First-principles data

With mBEEF, we obtain for monoclinic ScSe$_4$Te (space group C2/m) a density of states within about 0.2 eV of the Fermi energy of 0.459 states/eV per atom.